rev-vdW-DF2 gives HCO adsorbed on Mo(321) precovered with 2.4 (Cp) per nm² (1.67 nm² cell) (remark: this method missed its lab check on clean surfaces; the layer rearranges into a lower form than its reference; the clean surface's cell may differ in width) an adsorption energy difference from the bare surface (positive if weaker) of 0.14 eV.